{"compound": "monoclinic La2Y2GePTe2", "space_group": "P2/m, #10", "method": "AM05", "remark": "doubtful: it includes the strain energy of another functional's geometry", "E_mix (ref. La4GePTe2 and Y4GePTe2, both P2/m) [meV/atom]": 25.28}